DFT results

According to DFT-HSE06, a Ga dangling bond back-bonded to three N atoms near the interface of SiO₂ on the polar faces of Al₀.₂₅Ga₀.₇₅N (0.6 Å into the Al0.25Ga0.75N from interface 1, the metal face, (0001), of Al0.25Ga0.75N against SiO2, total charge +1, reaction: Ga-H + H on an anion → bare Ga + H2) (remark: one path at one site in one model; not checked against measurements) has a transition state energy (E_TS) with respect to the isolated neutral DB, gaseous H₂ and a hole at the Al₀.₂₅Ga₀.₇₅N valence band edge of -2.97 eV and a FS energy vs. bare neutral DB, H₂(g) and a hole at the Al₀.₂₅Ga₀.₇₅N VB edge of -3.09 eV.

According to r2SCAN+rVV10, a surface O atom (bonded to Al, and to N of the adsorbate; 0.6 Å below the adsorbate-free surface's top heavy atom) beside reacted NH (turned into NH2 (with H from the slab, on O)) on non-crystalline Al₂O₃ carrying 7.2 OH per nm² of surface (surface coverage 0.90 nm⁻²) (remark: one small patch, and a learned potential made the glass; the surface is metastable, as it has a lower form; other products may be lower) has a bond length d(O-Al) of 1.83 Å and an O–N bond length to the adsorbate of 1.43 Å.

According to HSE06 on r2SCAN geometries, a Ga atom (neighbours O at 1.84, 1.86, 1.94 and 2.13 Å; nearest metal Zn at 2.52 Å; 2.67 Å from the defect) at an O vacancy holding one H (charge 0; as H on metal; the missing O was bonded to 3 Ga; nearest metals Ga at 1.5 Å, Ga at 2.0 Å, Ga at 2.7 Å, Zn at 2.8 Å and Zn at 3.4 Å) in a-Ga-Zn-O (cation ratio Ga:Zn = 2:1) (remark: a learned potential made the glass; this form is never the stable one in HSE06) has a s-orbital spin population in the atom's PAW sphere of 0.060 electrons, a p-orbital spin population in the atom's PAW sphere of 0.063 electrons and a d contribution to the atomic spin moment inside the PAW sphere of 0.018 electrons.

According to ωB97X-D3(BJ), an intermediate of the gas-phase ligand exchange Mo(N(CH3)2)4 + SiH2Cl2 → Mo(N(CH3)2)3Cl + SiH2ClN(CH3)2 (S = 0, old bonds retained and new bonds formed, not on the reaction path) has a Si-N bond distance (bond that forms during the reaction) of 1.97 Å and a Mayer bond order of the new Si–N bond made by the reaction of 0.62.

According to r2SCAN+rVV10, Re on Au(111) in pseudomorphic registry (1-monolayer film) has an electron work function of 5.84 eV, a shortest adlayer–Au(substrate) interatomic distance, first adlayer of 2.76 Å, an atoms-in-molecules (AIM) charge per atom of the first layer of 0.19 e, a size of the outermost atomic layer's Hirshfeld spin moment, per atom of 0.00 μB and a top-layer ε_d relative to E_F of -0.70 eV.

According to DFT-PBEsol, rhombohedral ScRh₃Si₇ (#167) (r2SCAN lattice parameters and atomic positions) has an average carrier speed at the Fermi level of 3.84 ×10⁵ m/s.

At the r2SCAN+rVV10 level, a Si dangling bond (backed by three O) near the interface of SiO2 on the polar faces of 4H-SiC (4.6 Å into the amorphous SiO2 from interface 1, the Si face, (0001), of 4H-SiC against SiO2, total charge 0, reaction: Si• + H2 → Si-H + H) (remark: one path at one site in one model; the same calculation in HSE06 missed its lab check) shows an initial-state energy on the reaction path, measured from the bare neutral dangling bond and isolated H₂ of -0.10 eV, an energy of the transition state with respect to the neutral dangling bond plus free H₂ of 0.35 eV, a formation energy of the final state from the neutral dangling bond and gas-phase H₂ of 0.25 eV and an asymptotic reaction energy (separated reactants to separated products) of 0.39 eV.

According to r2SCAN+rVV10, polar orthorhombic Hf₀.₅Zr₀.₅O₂ with Ti substituting for 6.25% of the cations (0% biaxially strained (111) film, disorder represented by a single Hf₁₅Zr₁₅Ti₂O₆₄ SQS, concerted polarization flip along the tetragonal pathway) has a mean anion displacement between the two polarization states, relative to the cations of 0.565 Å and a path-averaged dynamical charge of the anion of -1.96 e.

According to PBEsol ΔSCF on r2SCAN geometries, the F_O-Sn_Hf complex in m-hafnium oxide (charge +1, on the O site with 3 Hf at 2.04 to 2.14 Å, atom: Sn with 6 O at 2.03 to 2.26 Å and 1 F at 2.35 Å, part of the defect) (remark: such values missed their lab check, which had only other elements) has a Sn 3d core-level shift with respect to Sn_Hf in the 0 charge state of 0.47 eV.

According to a collision-limit estimate on CCSD(T)//PBE0-D3(BJ), the gas-phase reaction Zr(NH2)(NMe2)3 → Zr(NH2)(NMe2)2 + NMe2 (remark: not checked against measurements) has an upper-bound log10 k(p→∞) at 200 °C, with k in s⁻¹ of -21.4, an upper-bound log10 k(p→∞) at 300 °C, with k in s⁻¹ of -14.3 and an upper-bound log10 k(p→∞) at 400 °C, with k in s⁻¹ of -9.4.

At the DFT-HSE06 level, Vac_Y in cubic yttrium oxide (#206) (ground-state structure at each charge state q) (remark: not checked against measurements) shows a relaxation volume in charge state -3 with the Fermi level at the valence band maximum of 14.3 Å³, a relaxation volume (charge state -3, electron reservoir at the CBM) of 0.3 Å³, a gradient of formation energy against tensile biaxial strain, (001) plane, charge -3, p-type limit (E_F at VBM) of -135 meV/%, a dE_f/dε for uniaxial stress ∥ [110] (ε > 0 in tension, q = -3, E_F = E_VBM, min. over orientations) of -97 meV/% and a max. dE_f/dε over orientations (uniaxial stress ∥ [110], tensile ε > 0, q = -3, E_F = E_VBM) of -12 meV/%.

According to HISS, amorphous indium gallium zinc oxide (In:Ga:Zn = 2:3:1 in atomic ratio) with interstitial oxygen (site hosting a peroxide anion at net defect charge 0, cation–O distances 1.94 Å (Ga) and 2.12 Å (In) for one atom, 2.00 Å (Ga) and 2.61 Å (In) for the other, electron chemical potential at the CBM, ½O₂ reference state) (remark: a learned potential made the glass; not checked against measurements, and a related check on crystals missed; one site in one model) has a charged-state formation energy (q = 0) of 1.22 eV.

At the rev-vdW-DF2 on r2SCAN+rVV10 geometries level, Ir single atom on free-standing 1L h-BN with a four-atom vacancy cluster (one N plus three neighbours) terminated by 6 H, one per rim atom (remark: the same calculation in r2SCAN+rVV10 missed its lab check) shows a transition-state energy for penetration relative to the free atom of -0.74 eV and an energy difference between the penetration transition state and an adatom on the pristine sheet, positive if the transition state is higher of 0.25 eV.

According to PBEsol (partly with r2SCAN force constants) + T-matrix, O_N in aluminum nitride (AlN) (charge state -1, O relaxed off-center) (remark: not checked against measurements; the defect's scattering is probably a little low; a weak resonance can come from the cell's size) has a frequency of resonant phonon scattering of 2.8 THz.

At the LAK on r2SCAN geometries level, an O atom (bonded to 1 In and 3 Zn; 3.06 Å from the defect) at an O vacancy (charge +2; the missing O was bonded to 2 In and 2 Zn; nearest metals Zn at 1.8 Å, In at 2.3 Å, Zn at 2.9 Å, In at 2.9 Å and Zn at 3.2 Å) in amorphous In-Ga-Zn-O (In:Ga:Zn = 2:1:2) (remark: such values missed their lab check; a learned potential made the glass) shows a ¹⁷O quadrupole coupling constant (C_Q) of -2.67 MHz.

At the r2SCAN+rVV10 level, tetrakis(dimethylamido)titanium adsorbed on a full inhibitor layer of aniline (bound by aniline + OH* → C6H6N* + H2O; 2.7 per nm²), less one molecule per cell, on amorphous TiO2 with 4.1 OH per nm² (1.46 nm² cell) (remark: not checked against measurements; one patch of a glass that a learned potential made) shows an E_ads of the molecule (negative = bound) of -1.55 eV.

At the r2SCAN+rVV10 level, P-for-S substitution in suspended single-layer GeS with puckered (phosphorene-like) structure (remark: such values missed their lab check) shows a (+1/0) level relative to the valence band maximum of -0.14 eV, a (+1/0) level's depth below the conduction band minimum of 2.12 eV, a vacuum-aligned ε(+1/0) of -5.48 eV, a (0/-1) level relative to the valence band maximum of 0.83 eV, a (0/-1) level's depth below the conduction band minimum of 1.15 eV and a vacuum-aligned ε(0/-1) of -4.51 eV.

According to RPBE//rev-vdW-DF2, SiHCl3 adsorbed on Si-terminated MnP-type RhSi(011) (axes b < a < c) (remark: the same calculation in rev-vdW-DF2 missed its lab check) has an adsorption energy E_ads (negative = bound) of 0.23 eV and an energy of formation from HCl(g), SiH₄(g) and H₂(g) of -1.91 eV.

At the DFT-r2SCAN level, Ti_Si in 4H-silicon carbide (#186) (at the k site of Si, total magnetic moment 0 μ_B for q = 0 and 1 μ_B for q = -1) (remark: one charge would lose its carrier to a band; such energies were too low in their lab check) shows an E_opt (vertical), electron photoionization to the conduction band from charge -1 of 0.22 eV and a vertical optical emission energy, defect to valence band, charge -1 before capture of 2.39 eV.

At the DFT-HSE06 level, V_O defect in the interface region of a-Al₂O₃ on a-InGaZn₄O₇ (layer: amorphous InGaZn₄O₇, distance from interface 2: 2.6 Å, bonded atoms: 3 In) (remark: one site in one model; shallow levels aren't counted; a lower structure may be missing) shows a thermodynamically stable charge state with E_F at the valence band maximum of amorphous InGaZn₄O₇ of 2 e and a most stable charge state when E_F lies at the CBM of a-InGaZn₄O₇ of 0.00 e.

According to LDA on r2SCAN+rVV10 geometries, La impurity replacing Hf at the 180° DW on (010) in the polar o-phase (Pca2_1) of Hf₀.₅Zr₀.₅O₂ (tetragonal pattern unchanged across the wall, polar layers unshifted, cations ordered in alternating planes ⊥ c, charge q = -1, defect position (0, 0, 0) in nonpolar parent-cell coordinates, wall area 53 Å²/defect) (remark: not checked against measurements; uncorrected for its images' field, which can attract the wall) has a magnitude of the defect energy difference between the two domains of 0.000 eV.

At the r2SCAN+rVV10 level, t-BaTiO₃(001) (space group P4mm) between Co-terminated CoAl(001) electrodes in short circuit (16 cation planes thick, ending in TiO2 below and BaO above, CsCl-type CoAl strained to fit the film, abrupt single-domain model, polarized toward the top interface, planes counted from the interface that the polarization points away from) (remark: not checked against measurements) shows a layer-resolved density of states at E_F for cation layer 7 of 0.00042 per eV per cation, a layer-resolved density of states at E_F for cation layer 8 of 1.4e-05 per eV per cation, a layer-resolved density of states at E_F for cation layer 9 of 0.0015 per eV per cation, a layer-resolved density of states at E_F for cation layer 10 of 7.1e-05 per eV per cation, a layer-resolved density of states at E_F for cation layer 11 of 0.0094 per eV per cation and a layer-resolved density of states at E_F for cation layer 12 of 0.00037 per eV per cation.

According to HSE06 on r2SCAN geometries, the recoil ejection of F from the surface of Si(100)-(2×1), with one H on each dimer atom, then modified (H replaced by F: 5.1 per nm²) (kick along the outward normal to the F atom, which has 1 F-Si bond to the surface and is outermost, 1.18 nm² cell at 0 K) (remark: the same calculation in r2SCAN missed its lab check on differences between elements' cohesive energies) has an unrelaxed binding energy of F (cost of removal as a neutral atom, all atoms fixed) of 5.64 eV.

According to HISS, interstitial Cl in amorphous In-Zn oxide (In:Zn = 1:2) (mean over sites, Fermi level at the conduction band minimum, against ½Cl2) (remark: a learned potential made the glass; not checked against measurements) has a charged-state formation energy (q = -1) of -1.19 eV.

At the r2SCAN+rVV10 level, tetragonal (P42/nmc) ZrO2 with Sn on 6.25% of the cation sites and uncompensated vacancies on 3.12% of the O sites (stress-free, one quasi-random Zr30Sn2O62 cell) shows a mean BEC of Sn of 3.22 e, a mean BEC of Zr of 5.46 e and a mean BEC of O of -2.74 e.

According to transition-state theory on r2SCAN+rVV10 (no better than guessing on published processes), the initial uptake of tricarbonyl(trimethylenemethane)ruthenium after the inhibitor butanethiol (100 Pa; a layer with a one-molecule gap in each cell wherever it stays) on bare C54-TiSi2(001) versus amorphous SiO2 with 4.1 OH per nm² (precursor at 10 Pa) (remark: this method missed its lab check on sticking probabilities; first steps on ideal surfaces, not a film's selectivity; one patch of a glass that a learned potential made; the limits are for a further step that takes 1 s or no time; the reference surface relaxed to a lower form; the slab has a lower form; this approach missed its lab check on selectivity; uptake on TiSi2(001) is rough) has a lower limit of lg(r_TiSi₂(001)/r_SiO₂) at 150 °C of -15.6, a lower limit of lg(r_TiSi₂(001)/r_SiO₂) at 250 °C of -12.7, a lower limit of lg(r_TiSi₂(001)/r_SiO₂) at 350 °C of -10.8, an upper-bound log10 uptake-rate ratio TiSi₂(001)/SiO₂ at 150 °C of -10.1, an upper-bound log10 uptake-rate ratio TiSi₂(001)/SiO₂ at 250 °C of -6.8 and an upper-bound log10 uptake-rate ratio TiSi₂(001)/SiO₂ at 350 °C of -3.8.

At the r2SCAN+rVV10 with PBEsol's Born charges and ε∞ level, rutile-phase TiO₂ doped substitutionally with 1 Al in place of Ti and interstitially with 1 H per 8 formula units (most stable arrangement found, (001)-oriented film, 0% in-plane biaxial strain, P1 symmetry, axes of the ideal rutile cell, a ≤ b, monodomain, clamped-cell response at 0 K) (remark: this method missed its lab check; r2SCAN+rVV10 missed a lab check of how strain shifts anatase's soft mode; undoped rutile TiO2 comes out much too soft) shows an induced out-of-plane polarisation at a field of 1 MV/cm, in the softer sense of 10.56 μC cm⁻² and an out-of-plane W_st at 1 MV/cm (softer field polarity) of 5.13 J/cm³.

At the r2SCAN+rVV10 level, a Co monomer on Ir(100) shows a shortest adatom–Ir bond length at the global-minimum site of 2.48 Å, a z_ad − z_top(clean) at the lowest-energy site of 1.58 Å, a net Bader charge at the lowest-energy adsorption site of 0.51 e and an absolute value of the Hirshfeld-projected spin moment on the adatom, most stable site of 2.39 μB.

At the r2SCAN+rVV10//rev-vdW-DF2 level, the reaction Al(C2H5)2(EtCp)* → Al(C2H5)(EtCp)* + C2H5* on Al/Co-terminated CoAl(110) (remark: this method puts whole depositions too far uphill; the program warned about an electronic state; the slab's lower magnetic state isn't used) shows a reaction energy for separately adsorbed reactants and products of -0.50 eV.

According to DFT-r2SCAN, a Ga atom (bonded to 4 O; 3.03 Å from the defect) at interstitial H (charge -1; as H on metal; nearest metals Zn at 1.8 Å, In at 1.9 Å, Zn at 2.8 Å, Ga at 3.0 Å and Zn at 3.2 Å) in amorphous In-Ga-Zn-O (In:Ga:Zn = 1:2:1) (remark: such values missed their lab check; a learned potential made the glass; usually not the lowest form at this charge; includes a lasting rearrangement of the glass) has a ⁷¹Ga quadrupole coupling C_Q (eQV_zz/h) of 38.1 MHz and an electric-field-gradient (EFG) asymmetry η of 0.39.

According to DFT-HSE06, the Vac_Ga-Vac_N complex in gallium nitride (GaN) (charge +1, spin 1/2, about C1 symmetry, nucleus: Ga with 4 N at 1.94 to 1.95 Å, 3.5 Å from the atom with the most spin) has a ⁶⁹Ga quadrupolar coupling constant C_Q of -2.26 MHz, an EFG asymmetry (V_xx − V_yy)/V_zz of 0.37, a Voronoi spin population of the atom of -0.002 electrons and a p-orbital spin population in the atom's PAW sphere of -0.001 electrons.

According to HSE06 (relaxed in HSE06), a substitutional nitrogen impurity (N_O) in an amorphous oxide of In and Ga in the atomic ratio 1:2 (O site with nearest neighbors before doping at 1.90, 1.90, 1.97 Å (Ga) and 2.54 Å (In), E_C − E_F = 0, energies referred to ½N₂ and ½O₂) (remark: a learned potential made the glass; not checked against measurements, and a related check on crystals missed; one site in one model) has a charged-state formation energy (q = +1) of 5.88 eV, a charged-state formation energy (q = 0) of 4.82 eV and a charged-state formation energy (q = -1) of 2.89 eV.